- gas-phase addition pathway from VOCl3 + SiH2Cl2 to V(SiH2ClO)Cl4: ωB97X-D3(BJ) Hirshfeld charge on the V in the product 0.43 e, Hirshfeld charge on the Si in the product 0.42 e
- hydroxylated wurtzite ZnO(0001), with 5.6 bridging OH per nm², reaction O-SnMe3* + H2O → O-SnMe2(OH)* + CH4 (co-reactant's ligand exchange; following O-H* + SnMe4 → O-SnMe3* + CH4; the grafted Sn is bonded to one O of the surface), 1.08 nm² cell: HSE06-D3(BJ)//r2SCAN+rVV10 (remark: r2SCAN+rVV10 missed its lab check on barriers; a higher saddle may lie on the way; the barrier may be largely the molecule's release from another site; the polar slab has an unscreened field; the saddle covers only a later part of the step) activation barrier (from the adsorbed state) 1.34 eV, transition-state energy (relative to the separated reactants) 0.10 eV
- GaF3(01-12) + 1 GaF3 unit, reaction Ga* + 3 F* + SiBr4(g) → GaF2Br(g) + SiFBr3(g) at the added Ga atom (originally bonded to 6 F), 2.01 nm² supercell: r2SCAN+rVV10 (remark: this method missed its lab check on which materials etch) overall reaction energy per atom removed 1.88 eV
- ferroelectric t-PbZr0.5Ti0.5O3(001) (P4mm) between (001)-oriented aluminum plates with no voltage across them, 16 cation planes thick, ending in (Zr,Ti)O2 below and PbO above, ordered alloy, fcc Al strained to fit the film, abrupt single-domain model, polarized away from the top interface: r2SCAN+rVV10 (remark: the same calculation in HSE06 missed its lab check) electron barrier (interface that the polarization points away from) 1.23 eV, electron barrier (interface that the polarization points toward) 0.67 eV, hole barrier (interface that the polarization points away from) 1.58 eV, hole barrier (interface that the polarization points toward) 2.14 eV
- W on W(110) by thermal ALD, W((CH3)3CN)2(N(CH3)2)2/O2/CH3OH, doses: 10 Pa for 2 s then 100 Pa for 10 s then 100 Pa for 10 s, with 5 s purges: a mean-field microkinetic model on RPBE//rev-vdW-DF2 (worse than guessing on published processes) (remark: this model missed its lab check; the model has no sink for the precursor's carbon, so any that stays limits growth; saturation is unsure, as dense layers rebuild the surface; no growth of W, with solid W17O47 favoured; that may be false, as this functional puts deposition too far uphill) net W growth per cycle (100 °C) 0.00 atoms/nm²
- diamond cubic Si [#227], complex of C on a lattice site and Bi on a lattice site, charge 0, spin 1/2, about C3v symmetry, nucleus: Bi with 1 C at 2.60 Å and 3 Si at 2.65 Å, part of the defect, 2.6 Å from the atom with the most spin: DFT-HSE06 net spin on the atom (in its Voronoi cell) 0.077 electrons, net s spin on the atom (in its PAW sphere) 0.061 electrons, net p spin on the atom (in its PAW sphere) -0.006 electrons, net d spin on the atom (in its PAW sphere) 0.005 electrons
- 4H-SiC, Tc on the Si site, 4H, charge +1, S = 1, quasi-cubic Si site, approx. C_3v symmetry: DFT-HSE06 net spin on all the C atoms 0.17 electrons, net spin on all the Si atoms 0.26 electrons, net spin on all the Tc atoms 1.57 electrons
- α-In2Se3-type monolayer of Ga2SSe2 (Se-Ga-S-Ga-Se from the bottom), in a form with both metals fourfold, on its own relaxed lattice: DFT-r2SCAN (remark: not checked against measurements) energy relative to the polar form -24.23 meV per 5-atom cell
- diffusion of Mn along the Σ9 (114)[1-10] symmetric tilt grain boundary of fcc Cu: DFT-PBEsol (remark: the same calculation in r2SCAN missed its lab check) activation energy including any defect formation (along [1-10]) 1.78 eV, activation energy including any defect formation (along [22-1]) 1.91 eV
- GaN(10-10), with one NH2 on each top Ga and one H on each top N, after adsorbing 6.1 HF per nm², 0.99 nm² cell: r2SCAN+rVV10 mean Bader charge (added H bonded to 1 N) 0.41 e, mean H-N bond length (added H bonded to 1 N) 1.022 Å
- Si0.5Ge0.5(100)-(2×1), with one Cl on each dimer atom, F atom (in FN; bonded to N) of reacted NF3 (split into FN (on Ge and Si), F (on Si) and F (on Ge)), coverage 0.82 per nm²: r2SCAN ΔSCF on r2SCAN+rVV10 geometries (remark: not checked against measurements; one random arrangement of the alloy; other products may be lower) initial-state part of the F 1s shift (relative to F bonded to N in gaseous NF3) -0.41 eV
- (0001) surface of β-Si3N4 bearing 6.0 NH2 and 6.0 NH per square nanometer, band of the antisymmetric N-H stretch of hydrogen-bonded NH2 bonded to Ru and Si (one mode per cell) at the reacting site after the step Ru(dmbd)(CO)3 → Ru(dmbd)(CO)2* + CO (dmbd = 2,3-dimethylbutadiene), 1.5 nm² surface cell: r2SCAN+rVV10 (remark: such values missed their lab check in r2SCAN+rVV10; the product may have lower forms) harmonic wavenumber 3481 cm-1, harmonic wavenumber with D in place of H 2553 cm-1
- indium zinc oxide (amorphous, 1 In per 3 Zn), O atom (bonded to 1 In and 3 Zn; to 1 In and 2 Zn without the defect; 3.93 Å from the defect) at interstitial H (charge +1; as a hydroxyl; nearest metals Zn at 2.2 Å, Zn at 2.3 Å, Zn at 2.5 Å, Zn at 2.7 Å and Zn at 2.7 Å): DFT-r2SCAN (remark: not checked against measurements; a learned potential made the glass; without the cell's charged background, about 0.2 eV higher per unit of positive charge; with the core hole its sign may differ) initial-state O 1s binding-energy shift (relative to its element's mean in the defect-free film) -0.43 eV, initial-state O 1s binding-energy shift (relative to the same atom without the defect) 0.17 eV
- reaction Al(acac)I2* → Al(acac)I* + I* on Al/Cu-terminated η2-CuAl(001) (axes b < c < a), acac: acetylacetonate: RPBE//rev-vdW-DF2 (remark: this method puts whole depositions too far uphill) reaction energy (each species adsorbed separately) -0.78 eV
- tetragonal (P42/nmc) HfO2:Nd with Nd at a cation-site fraction of 6.25% and compensating V_O at an O-site fraction of 1.56%, 0% biaxial strain relative to the polar phase's (111) plane, lowest-energy orientation for this phase, one Hf30Nd2O63 SQS cell: r2SCAN+rVV10 (remark: the tetragonal cell is distorted, and is tetragonal only on average) mean bond length of Nd 2.408 Å
- amorphous In-Ga oxide (In:Ga = 2:1), O atom (of a hydroxyl; neighbours In at 2.11 Å (which has 6 O), In at 2.14 Å (6 O), In at 2.35 Å (6 O); H at 0.975 Å; 0.97 Å from the defect) at interstitial H (charge -1; as a hydroxyl; nearest metals In at 2.4 Å, In at 2.5 Å, In at 2.5 Å, In at 2.6 Å and Ga at 3.0 Å): r2SCAN ΔSCF (remark: a learned potential made the glass; metals trap two of the electrons, and in HSE06 such forms are almost never as stable as charge +1; includes a lasting rearrangement of the glass; without the cell's charged background, about 0.2 eV higher per unit of positive charge) core-level O 1s binding-energy shift (relative to its element's mean in the defect-free film) 1.35 eV
- iodine atom adsorbed on Ni/Si-terminated NiSi (111) at a PF3 precoverage of 2.6 per nm², supercell area of 1.16 nm²: r2SCAN+rVV10//rev-vdW-DF2 (remark: the same calculation in rev-vdW-DF2 missed its lab check on clean surfaces) adsorption energy (negative if bound) -2.91 eV, change in adsorption energy from the clean surface (positive if weaker) 0.00 eV
- a shorted capacitor of polar (Pca21) HfO2 (111) between Ru(0001) electrodes, 6 cation planes thick, hcp Ru strained to fit the film, abrupt single-domain model, polarization counted from cubic fluorite, with 1/2 F added for each outermost cation at its top interface, polarized toward the top interface: TASK on r2SCAN+rVV10 geometries (remark: not checked against measurements) out-of-plane electric field in the film (negative if it opposes the polarization) 0.6 MV/cm
- initially bare anatase TiO2(001), after replacing 0.8 O per nm² by S, 1.28 nm² cell: r2SCAN+rVV10 (remark: the starting surface has a lower form) number of broken back bonds in the cell 0
- N dopant at the O site of amorphous In-Zn-O with cation ratio In:Zn = 1:2: DFT-HSE06 (remark: a learned potential made the glass; not checked against measurements, and a related check on crystals missed; a single hole may be bound too weakly) standard deviation over sites of the transition level (+1/0) 0.41 eV, standard deviation over sites of the transition level above valence band (+1/0) 0.42 eV
- InAl3As4 [P-43m], Bi on In's site, an ordered alloy: DD-RSH-CAM highest stable charge 2 e, lowest stable charge 0.00 e
- (001) facet of monoclinic-phase HfO2, fluorinated to 7.6 bridging F per nm², C atom (in C5HF6O2; bonded to O and 2 C; one of 2 alike) of reacted hexafluoroacetylacetone (enol) (split into C5HF6O2 (on Hf) and H (on O)), coverage = 0.95/nm2: r2SCAN on r2SCAN+rVV10 geometries (remark: one of several forms of this termination; the surface is metastable, as it has a lower form; other products may be lower) Bader charge of C (ground state) 0.82 e, range of the initial-state C 1s shifts over the like atoms (highest less lowest) 0.30 eV
- α-quartz GeO2 [#152], complex of Y on the Ge site and F on the O site, charge +1, spin 1/2, about C1 symmetry, nucleus: Y with 5 O at 2.00 to 2.76 Å and 1 F at 2.19 Å, part of the defect, 2.63 Å from the atom with the most spin: DD-PBE0 on HSE06 geometries (remark: the isotropic part lacks core polarization) isotropic ⁸⁹Y hyperfine coupling a 2.83 MHz, axial ⁸⁹Y hyperfine coupling b (A∥ = a + 2b) 0.04 MHz
- reactant complex of the gas-phase ligand exchange WH2Cp2 + Al(C2H5)3 → WH(C2H5)Cp2 + AlH(C2H5)2, singlet spin state: ωB97M-V//ωB97X-D3(BJ) (remark: not checked against measurements) enthalpy at 298 K relative to the separated reactants -83.5 kJ/mol